At the GGA-PBE level, the (110) surface of CsCl-type CsBr [Pm-3m] (6.0 Å film) shows an electron affinity (EA) of 1.28 eV. According to HSE, an atomically thin sheet of CdMgCl₂Br₂ [Cm] (2-layer stack) (remark: doubtful) has an ionisation energy of 8.08 eV. At the LDA level, Ga₃AlAs₃Sb [Pmm2] (remark: doubtful: the gap is so narrow that the bands may be inverted) shows an orientationally averaged effective hole mass (harmonic average) of 0.057 m₀. At the r²SCAN level, the In(Ca) defect in CaF₂ (calcium fluoride) [Fm3̄m] (1 in every 8 substituted) (remark: doubtful) shows a net μ_spin per cell of 1 μB and a largest atomic spin magnetic moment of 0.286 μB. At the r²SCAN+rVV10 level, the (001) surface of TaW2Mo [C2/c] (6.8 Å film) (remark: doubtful: it includes the strain energy of another functional's geometry) shows a surface energy of 3.60 J m-2. According to GGA-PBE, the (11-20) surface of HfZrN2 [P-6m2] (7.9 Å film) (remark: doubtful: it includes the strain energy of another functional's geometry) has a surface energy of 2.59 J m-2. According to GGA-PBEsol, the (11-20) surface of Al2PAs [R3m] (7.9 Å film) has a mean nearest-neighbour (NN) spacing of 2.373 Å, a film thickness t from the outermost nuclear positions of 6.574 Å and a min. internuclear distance of 2.322 Å. At the GGA-PBE level, a neutral Cd vacancy in CdO [Fm-3m] (32-atom cell) shows a net μ_spin per cell of 2.074 μB and a largest atomic spin magnetic moment of 0.152 μB. At the GGA-PBEsol level, a (001)-oriented surface of ZrTiO₄ (zirconium titanate) [C2/m] (t_film = 6.5 Å) shows an electron affinity (EA) of 4.81 eV. According to r²SCAN, the neutral V(S) defect in O3-type sodium chromium disulfide (28 atoms per supercell) has a mean radial displacement of the defect's first coordination shell (positive outward) of 0.032 Å and a maximum atomic displacement in the host lattice of 0.042 Å. According to rev-vdW-DF2, ThCr2Si2-type BaRh2As2 [I4/mmm] has a volume of 21.8 Å^3/atom. According to WC, a (110) film of InTe (about 11 Å thick, with Pb for the outermost In) has an electronic density of states near the Fermi level (within about 0.2 eV) of 0.371 states/eV per atom. At the WC level, CdMgTe₂(112̄0) surface [P3m1] (t_film = 6.9 Å) shows an electron affinity (EA) of 3.14 eV. At the r²SCAN level, a sheet of TiSnTeSSe2 shows an ionisation energy of 5.79 eV. According to HSE03, Ge₇Si₅ [P3m1] has a computed largest energy gap near the Fermi level of 0.620 eV and a computed HOMO-LUMO gap of 0.620 eV. At the rev-vdW-DF2 level, an atomically thin sheet of In₂SbCl [P6̄m2] (number of layers: 1) shows a computed min. direct gap of 1.119 eV.